Computed values

We ran DFT (r2SCAN) on Mn<sub>4</sub>GeC<sub>2</sub>As (P-6m2) and found that its number of electrons in occupied 3d states per Mn atom is 5.6, its occupied Mn 3d band center relative to the Fermi level is -3.21 eV, its number of electrons in occupied 4s states per Ge atom is 1.5, its occupied Ge 4s band center relative to the Fermi level is -9.38 eV, its number of electrons in occupied 4p states per Ge atom is 2.9 and its occupied Ge 4p band center relative to the Fermi level is -4.12 eV.

We ran DFT (r2SCAN) on ScTiAu<sub>4</sub>Ga<sub>2</sub> (P4/mmm) and found that its V/N is 17 Å³/atom.

When CsPuCl<sub>5</sub> (C2/c) is calculated with hybrid DFT (HSE06), the theoretical electronic band gap is 2.5 eV.

We ran DFT (r2SCAN) on Ti<sub>6</sub>WCo<sub>5</sub> (Immm) (remark: metallic, and in good metals electrons carry most of the heat) and found that its B/G ratio is 1.85, its longitudinal speed of sound is 6.01 km s⁻¹, its sound velocity v<sub>T</sub> (shear mode) is 3.37 km s⁻¹, its mean sound velocity v<sub>m</sub> is 3.75 km s⁻¹, its θ<sub>Debye</sub> is 466 K and its κ<sub>L</sub>,min is 1.2 W/mK.

We ran DFT (r2SCAN) on Ni14CuIn (Amm2) and found that its abs(C<sub>Q</sub>) for In is 61.8 MHz and its highest In NQR frequency is 10.3 MHz.

We ran r2SCAN+U on MgCoTi(PO4)3 (R3c) and found that its electron DOS effective mass is 35 m_e, its N<sub>C</sub> (300 K) is 5.2e+21 per cm³, its energy of the next same-spin conduction band above the lowest conduction band is 0.00 eV, its hole eff. mass is 2.5 m_e, its m<sub>dh</sub>* is 3.0 m_e and its effective density of states in the valence band at 300 K is 1.3e+20 per cm³.

When BiMgPtO<sub>6</sub> (P4<sub>2</sub>nm) is calculated with DFT (r2SCAN), the ρλ figure of merit along the worst transport axis is 456 ×10⁻¹⁶ Ω m².

When Ca<sub>2</sub>CoRhSn<sub>4</sub> (Amm2) is calculated with DFT (r2SCAN), the shear modulus G is 39.2 GPa, the elastic modulus is 97.6 GPa, the Poisson's ratio ν is 0.25, the crystal density is 6.83 g cm⁻³, the bulk modulus is 62.0 GPa and the universal anisotropy index (5G_V/G<sub>R</sub> + K<sub>V</sub>/K<sub>R</sub> − 6) is 0.83.

When La<sub>2</sub>Pt<sub>2</sub>Te (I4/mmm) is calculated with r2SCAN+rVV10, the DOS at E<sub>F</sub> with SOC is 0.42 per eV per atom.

We ran DFT (r2SCAN) on Sc<sub>6</sub>CrO<sub>12</sub> (R-3) and found that its B/G ratio is 3.61, its longitudinal speed of sound is 7.74 km s⁻¹, its sound velocity v<sub>T</sub> (shear mode) is 3.48 km s⁻¹, its mean sound velocity v<sub>m</sub> is 3.92 km s⁻¹, its θ<sub>Debye</sub> is 526 K and its κ<sub>L</sub>,min is 1.7 W/mK.

When Ba<sub>2</sub>Ag<sub>2</sub>Sn (C2/c) is calculated with DFT (r2SCAN), the main component V<sub>zz</sub> of the EFG tensor at Sn is 7.65 ×10²¹ V/m² and the EFG asymmetry parameter η at the Sn site is 0.03.

We ran r2SCAN+U on BaCrF<sub>5</sub> (C2/c) and found that its average electron effective mass is 2.10 m_e.

We ran r2SCAN+U shifted to the HSE06 gap on Fr<sub>2</sub>MnF<sub>6</sub> (Fm-3m) and found that its n<sub>∞</sub> is 1.55, its electronic dielectric constant is 2.41, its n(589 nm) is 1.57, its Abbe number is 50, its absorption threshold for vertical transitions at α = 1 μm⁻¹ is 6.17 eV and its theoretical absorption onset relative to the band gap is 0.74 eV.

We ran r2SCAN+rVV10 on LiTl<sub>2</sub>ScBr<sub>6</sub> (P2<sub>1</sub>/c) and found that its V/N is 29 Å³/atom.

When ScPd<sub>6</sub>Si<sub>4</sub> (P-6m2) is calculated with DFT (r2SCAN), the CIE L* is 74, the a* coordinate in CIELAB color space is 0.00, the CIELAB b* (+ yellow, − blue) is -2 and the CIELAB chroma is 2.

When CsLiThBr<sub>6</sub> (P-31c) is calculated with r2SCAN+rVV10 shifted to the HSE06 gap, the n<sub>∞</sub> is 1.70, the electronic dielectric constant is 2.91, the n(589 nm) is 1.74, the long-wavelength Δn is 0.007, the birefringence value (Δn) at λ = 589 nm is 0.008 and the Abbe number is 33.